We ran RPA@r²SCAN on cubic InCuPtHf [F-43m] and found that its ΔE<sub>f</sub> is -0.60 eV per atom.

When monoclinic AlAgSTe [C2] (C2 ordered phase) is calculated with LDA (remark: doubtful: it includes the strain energy of another functional's geometry), the ΔE<sub>f</sub> is -0.50 eV per atom.

We ran PET-OMat-S (machine-learned potential) on orthorhombic NiFe<sub>7</sub> [Pmmm] and found that its ΔE<sub>f</sub> is 0.01 eV per atom.

We ran PBEsol on hexagonal CrN [P6<sub>3</sub>mc] and found that its ΔE<sub>f</sub> is -0.75 eV per atom. When CrN (fcc, Fm-3m) is measured, the formation enthalpy is -123.5 kJ/mol (298 K).